Computed values

According to GGA-PBE, Sn2SiGe3 (P3m1, trigonal) has a calculated band gap of 0.00 eV.
According to r²SCAN+D3(BJ)-ATM, B2SbAs (P-4m2, tetragonal) has a calculated band gap of 0.97 eV.